Q: What does r²SCAN give for FeAgO3 (space group No. 221)?
A: The formation energy per atom is -0.70 eV/atom.

Task: estimate the GGA-PBE result for InScF6 (space group No. 148).
Answer: magnetization M 0.00 μB/atom